DFT results

The neutral Pt vacancy (site 2 of 4) in Sc2TiPt9 (#123) (24-site supercell) was studied in PBEsol, where its density of states within about 0.4 eV of the Fermi level equals 0.482 states/eV per atom.

Within PET-OMat-S (machine-learned potential), PdAuIn4 (P4/mmm) is found to have a lowest optical phonon at the zone centre (negative if imaginary) of 69.98 cm⁻¹.

TbRu2P2 (#139) was studied in HISS, where its net moment equals 1.22 μB/atom.

Sn2Si5GeC2 (#8) was studied in PET-OMAD-S (machine-learned potential), where its bulk modulus equals 86 GPa.

Within r2SCAN, a neutral Ti-on-Ta antisite defect (site 2 of 3) in Ta2TiC3 (#47) (48-atom cell, μ_i = μ_i(pure element)) is found to have a defect formation energy of -0.61 eV.

Within PBEsol, the (0001) face of Ti3W4 (#166) (19.0 Å thick film) is found to have a density of states within about 0.2 eV of the Fermi level of 0.919 states/eV per atom.

Within r2SCAN, the (100) face of PdAg5 (#65) (4.0 Å thick film) is found to have a work function of 4.49 eV.

Within PBEsol, Cr-site Cu in dichromium boride (Cr2B) (#140) (1/16 substitution) is found to have a density of states within about 0.4 eV of the Fermi level of 0.785 states/eV per atom.